Calculated properties

Crystal  Space group  System  Method  Result
La₂Ta₃O₈S₂  Pnnm, No. 58  for T = 600 K  r2SCAN meta-GGA  frequency at 50% cumulative lattice thermal conductivity for 100 nm grains 57 cm-1; frequency at 90% cumulative lattice thermal conductivity for 100 nm grains 346 cm-1
CsTmCoS₃  Cmcm, No. 63  for T = 600 K  r2SCAN+rVV10  κL along a 2.1 W/m·K; lattice thermal conductivity κl in the b direction 0.50 W/m·K; κph ∥ c 1.2 W/m·K
Y2FeC4  Ibam  -  r2SCAN meta-GGA  dν/dP of the highest-wavenumber mode 3.8 cm-1/GPa; Gruneisen parameter of the highest phonon mode 0.43; lowest mode Grüneisen parameter γi, excluding modes below 50 cm-1 0.17; volumetric elastic modulus 147 GPa
BiScV₂O₈  P3̄m1, No. 164  holes  HSE06 + spin-orbit coupling  300 K Seebeck coefficient when doped to 1e+18 carriers per cubic centimeter 659 uV/K; 300 K Seebeck coefficient when doped to 1e+19 carriers per cubic centimeter 462 uV/K; 300 K Seebeck coefficient when doped to 1e+20 carriers per cubic centimeter 268 uV/K; 300 K Seebeck coefficient when doped to 1e+21 carriers per cubic centimeter 99 uV/K